Simulation summary

[r2SCAN meta-GGA] amorphous Ga-Zn oxide (Ga:Zn = 2:1), O atom (bonded to 1 Ga and 2 Zn; 2.77 Å from the defect) at an O vacancy (charge +2; the missing O was bonded to 3 Ga; nearest metals Ga at 2.3 Å, Ga at 2.4 Å, Ga at 2.7 Å, Zn at 2.9 Å and Ga at 3.1 Å) (remark: not checked against measurements; a learned potential made the glass; includes a lasting rearrangement of the glass; without the cell's charged background, about 0.2 eV higher per unit of positive charge; with the core hole its sign may differ): initial-state O 1s binding energy relative to the average for oxygen in the defect-free film = -0.74 eV, initial-state chemical shift of the O 1s XPS binding energy from the same atom's defect-free value = -0.15 eV
[r2SCAN meta-GGA] amorphous indium gallium oxide with an atomic In:Ga ratio of 1:5, O atom (bonded to 3 Ga; 2.83 Å from the defect) at an O vacancy with one H 2.8 Å away (charge -1; as H on metal; the missing O was bonded to 3 Ga; the metals nearest to the vacant site are Ga at 1.5 Å, Ga at 1.7 Å, Ga at 2.2 Å, Ga at 3.2 Å and Ga at 3.3 Å) (remark: not checked against measurements; a learned potential made the glass; metals trap two of the electrons, and in HSE06 such forms are almost never as stable as charge +1; without the cell's charged background, about 0.2 eV higher per unit of positive charge; with the core hole its sign may differ): initial-state O 1s binding energy relative to the average for oxygen in the defect-free film = -0.12 eV, initial-state chemical shift of the O 1s XPS binding energy from the same atom's defect-free value = 0.10 eV